First-principles data

Q: What does r²SCAN+D3(BJ) give for the neutral V_Si defect (site 1 of 3) in Ca2Cu4Si3P (No. 99) (30-atom supercell, referenced to the pure elements)?
A: The defect formation energy is 2.22 eV.

Q: What does r²SCAN give for a sheet of NbPtS2Te2 (remark: doubtful)?
A: The WF is 4.59 eV.

Q: What does r²SCAN give for SrLaBiZrO6 (No. 146)?
A: The elastic stiffness coefficient c11 is 187.5 GPa, the elastic stiffness coefficient c12 is 108.3 GPa, the elastic stiffness coefficient c13 is 47.31 GPa, the elastic stiffness coefficient c33 is 88.75 GPa, the elastic stiffness coefficient c44 is 34.75 GPa and the mixing energy relative to SrBi2ZrO6 and SrLa2ZrO6 in the R3 structure is -9.548 meV/atom.

Task: estimate the PET-MAD-S 1.6 (machine-learned potential) result for RaAlSiH (No. 156).
Answer: atomic volume 23.3 Å³ per atom

Task: estimate the r²SCAN result for the LiCaCoH6 (110) surface (No. 216) (film thickness 4.7 Å).
Answer: surface energy 0.60 J/m^2

Task: estimate the LDA result for the YHfIr2 (110) surface (No. 123) (film thickness 4.5 Å).
Answer: DOS within ~0.2 eV of EF 0.568 states/eV per atom

Task: estimate the r²SCAN result for the Hf_Ti defect (site 2 of 2) in Ti3NbGe8 (No. 21) (1-in-6 replacement).
Answer: substitution energy E_sub -0.02 eV

Task: estimate the r²SCAN result for the Fe4PtNi (110) surface (No. 47) (film thickness 6.2 Å) (remark: doubtful).
Answer: calculated bandgap 0.00 eV

Q: What does r²SCAN+rVV10 give for the Al_In defect in MgCu4In (No. 216) (1-in-4 replacement)?
A: The DOS within ~0.4 eV of EF is 0.384 states/eV per atom.

Task: estimate the HSE06 result for the Tl4ZrTe4 (110) surface (No. 12) (film thickness 4.0 Å).
Answer: calculated bandgap 1.24 eV

Q: What does PBEsol+D3(BJ) give for MgCd4S3TeSe (Pm) (remark: doubtful: it includes the strain energy of another functional's geometry)?
A: The ΔHf is -0.62 eV atom⁻¹.

Task: estimate the HSE06 result for Zr substituting for Nb (site 2 of 2) in TaNb5Ir2 (P-4m2) (1 in 20).
Answer: DOS within ~0.4 eV of EF 0.438 states/eV per atom

Q: What does PBEsol give for As substituting for O (site 2 of 2) in BeH2O2 (P212121) (1 in 16) (remark: doubtful: the result may have an error that comes from the set-up or the analysis)?
A: The highest spin moment of any atom is 0.090 μB.

Q: What does PBEsol give for the TiNb2Zn6 (10-10) surface (No. 191) (film thickness 12.6 Å)?
A: The WF is 4.82 eV.

Task: estimate the mTASK result for ordered GaTe0.25Se0.25S0.5 (No. 6).
Answer: mh* (harmonic average over directions) 0.554 m0

Q: What does rVV10 give for MnCl2Br2 (No. 2)?
A: The lattice parameter a is 5.955 Å, the cell length b is 6.879 Å and the lattice parameter c is 6.879 Å.

Q: What does rVV10 give for the (110) surface of USb (Pm-3m) (15.6 Å film)?
A: The magnetization M is 1.50 μB/atom.

Task: estimate the r²SCAN result for Ni substituting for Al (next to 6 Al and 6 Zn) in Zn2Al3 (P-3m1) (1 in 21).
Answer: lattice parameter a 2.781 Å, lattice parameter c 11.34 Å, ⟨d⟩ from the doped site to its 12 NNs 2.700 Å and change in cell volume per atom -1.690 %

Q: What does PBEsol give for SrPdAuAsSb (No. 129)?
A: The calculated bandgap is 0.00 eV.

Q: What does PBEsol give for a (0001) film of RuIr2Co2 (≈10-Å-thick layer with the outermost Ir substituted by Rh, indices in the ordered crystal's lattice basis)?
A: The spin polarization near EF is -23.50 % and the highest spin moment of any atom is 1.645 μB.

Task: estimate the PET-OMat-S (machine-learned potential) result for the Ti4NiGaN2 (11-20) surface (No. 187) (film thickness 7.4 Å).
Answer: surface energy 2.01 J/m^2

Task: estimate the HSE12s result for the Zr_W defect in δ-WN (1-in-18 replacement) (remark: doubtful: the cell isn't fully relaxed).
Answer: DOS within ~0.4 eV of EF 0.408 states/eV per atom

Task: estimate the LDA result for a neutral Fe-on-P antisite in Fe5GaP (P4/mmm) (28-atom cell).
Answer: DOS within ~0.4 eV of EF 1.061 states/eV per atom, spin polarization near EF -29.97 %, net μ_spin per cell 41.52 μB and highest spin moment of any atom 2.288 μB

Q: What does HSE12s give for the RhAuCuZn (110) surface (No. 216) (film thickness 8.5 Å)?
A: The DOS within ~0.2 eV of EF is 0.196 states/eV per atom.

Task: estimate the EAM (force field) result for FeCo5Ni2 (I4/mmm) (remark: without LO-TO splitting).
Answer: highest-frequency Γ mode without LO–TO splitting 315 cm-1

Task: estimate the AM05 result for Ba substituting for Rb (site 2 of 2) in Rb4KH5 (R-3m) (1 in 12) (remark: doubtful: it includes the strain energy of another functional's geometry).
Answer: substitution energy E_sub 0.18 eV

Q: What does PBEsol give for the (11-20) surface of RbHgBiBr6 (P312) (3.7 Å film)?
A: The E_vac − E_VBM is 6.46 eV.

Q: What does PBEsol+D3(BJ) give for Zn substituting for Al (next to 11 Al and 1 Ge) in Al8Ge (I4/mmm) (1 in 24) (remark: doubtful: it includes the strain energy of another functional's geometry)?
A: The substitution energy E_sub is 0.11 eV.

Task: estimate the HSE06 result for ordered Mg0.5Cd0.5Te (No. 31).
Answer: lattice parameter a 4.611 Å, cell length b 7.962 Å, lattice parameter c 7.530 Å, ρ_calc 4.708 g/cc, avg. NN distance rNN 2.808 Å and shortest interatomic contact 2.797 Å

Task: estimate the PBEsol result for the Be3N2 (10-10) surface (No. 194) (film thickness 4.9 Å).
Answer: E_vac − E_VBM 5.12 eV

Task: estimate the r²SCAN result for ordered Rb0.5K0.5ClF6 (No. 148).
Answer: ρ_calc 3.046 g/cc, avg. NN distance rNN 1.935 Å, lattice parameter a 7.435 Å, lattice parameter c 14.47 Å, average nearest-neighbor distance around K (CN = 12) 2.894 Å and average nearest-neighbor distance around Rb (CN = 12) 2.960 Å

Task: estimate the r²SCAN+D3(BJ)-ATM result for the neutral Pt_i defect in BaPt4Pd8 (No. 12) (26 atoms per supercell).
Answer: DOS within ~0.4 eV of EF 1.051 states/eV per atom